Computed values

- TcAl$_{4}$ in Cm: r2SCAN meta-GGA Re(ε) at 633 nm 18, imaginary part of the dielectric function at 633 nm 19
- Hf(SO4)2 in Pnma: r²SCAN+SOC spin splitting ΔE$_{VB}$ 0.00 meV, VB spin-splitting coefficient α 0.00 eV Å, magnitude of the conduction-band spin splitting 0.00 meV, k-linear conduction-band spin-splitting coefficient 0.00 eV Å